Calculated properties

We ran PBE0-D3(BJ) on r2SCAN+rVV10 geometries on one HF molecule in densified form of amorphous SiO₂ (in the ring of 10 Si and 10 O forming one cell's limiting constriction, whose centre lies 1.9 Å from the nearest atom of the undistorted network, shortest contact 1.55 Å for H···O) (remark: not checked against measurements; the glass is a bond-switching model; a lower path may be missing) and found that its E_TS − E_gas for permeation (TS: highest point of the easiest path through the glass, gas: free-gas reference state) is 0.69 eV and its activation energy for diffusion, from the most stable site to the top of the easiest path through the glass is 0.99 eV. We ran r2SCAN+rVV10 on one N2 molecule in low-k organosilicate glass (SiCOH) with a 2:3 CH3:Si ratio (Si₂₇C₁₈O₄₅H₅₄ supercell) (one amorphous cell, at the diffusion path's bottleneck, nearest atom 2.03 Å from its center in the gas-free matrix, minimum penetrant–matrix distance N–H 2.57 Å) (remark: not checked against measurements; the glass is a bond-switching model; what the saddle joins is unconfirmed; one of the path's saddles is unconfirmed, so the barrier may be too low; the top is approximate, as no saddle converged) and found that its E_TS − E_gas for permeation (TS: highest point of the easiest path through the glass, gas: free-gas reference state) is 0.04 eV, its activation energy for diffusion, from the most stable site to the top of the easiest path through the glass is 0.23 eV and its ZPE correction to the permeation barrier is 0.03 eV.